Simulation summary

1. wurtzite GaN [P63mc], Mn on Ga's site next to interstitial F, charge +1, spin 1, about Cs symmetry, nucleus: Mn with 1 F at 1.85 Å and 4 N at 1.87 to 1.91 Å, part of the defect and with the most spin: HSE06 (remark: transition-metal guests' couplings missed their lab check; may be spin-contaminated; the orbital term is left out, and may be large) ⁵⁵Mn principal hyperfine coupling constant of smallest magnitude -64.7 MHz, ⁵⁵Mn A-tensor principal component (middle by magnitude) -77.8 MHz, strongest principal component of the manganese-55 hyperfine interaction -78.0 MHz, core-polarisation part of the ⁵⁵Mn Fermi contact term -349 MHz